We ran r2SCAN meta-GGA on N12 Na1 Ni2 Sr1 Ti8(100) surface (space group C2/m, No. 12) and found that its γ_surf is 0.89 J/m2.
When Be1 N2 Si1 (space group Pmc2_1, No. 26) is calculated with r2SCAN meta-GGA, the bulk modulus B is 242 GPa.
When the calcium iron indium oxide CaFeIn3O4 (space group Cm, No. 8) is calculated with r2SCAN meta-GGA, the E_form is -1.69 eV/atom.
When the lanthanum zinc nickel sulfide La2ZnNiS5 (space group Pbcm, No. 57) is calculated with r2SCAN+rVV10, the E_form is -1.66 eV/atom.
We ran r2SCAN meta-GGA on Fe3Co4Zn intermetallic (space group P4/mbm, No. 127) and found that its magnetic moment per atom is 1.88 Bohr magnetons per atom.
We ran G0W0@r2SCAN on In2VTe4 (space group P-3m1) (start: r²SCAN) and found that its fundamental gap from single-shot GW on top of r²SCAN is 0.57 eV, its minimum direct quasiparticle gap within a single spin channel (G_0W_0, r²SCAN starting point) is 0.68 eV, its exchange splitting of the conduction band minimum from G0W0 on top of r2SCAN is 0.00 eV and its valence band edge spin splitting (G0W0 on r2SCAN) is 0.00 eV.
When the bismuth scandium selenide BiSc2Se5 (space group C2/m, No. 12) is calculated with r2SCAN+rVV10, the crystallographic density D_x is 5.48 g/cc, the E_compound − E_competing phases is 44 meV atom⁻¹ and the cohesive energy E_c is 4.39 eV/atom.
When the copper bismuth oxide Cu4Bi2O (space group I4/mmm, No. 139) is calculated with r2SCAN+rVV10, the volume per atom is 15.9 Å³ per atom.
We ran r2SCAN meta-GGA on Ge1 Ra1 Te4 Tl2 (space group P2_1/c, No. 14) and found that its crystallographic density D_x is 6.46 g/cc, its E_compound − E_competing phases is 14 meV atom⁻¹ and its cohesive energy E_c is 3.01 eV/atom.
When the rhodium gold carbide Rh5AuC4 (space group R-3m, No. 166) is calculated with r2SCAN meta-GGA, the E_form is 0.28 eV/atom.
We ran r2SCAN+DMFT at 600 K with a fixed double counting on Ti2Mn3Ge (space group P63/mmc) (double counting: fixed, bands: r2scan, kelvin: 600) and found that its DMFT magnetic-ion character of the band-edge states (lesser of the two edge values, 0 if there is no gap or a broad band defines it) is 0.00 %.
We ran r2SCAN+U on Ge1 Mg3 O5 (space group R-3m, No. 166) (no spin) and found that its crystallographic density D_x is 4.18 g/cc.